{"formula": "Cs2LiFeCl6", "sg": "Fm-3m", "xc": "r²SCAN+rVV10", "net magnetic moment [μB/atom]": 0.00}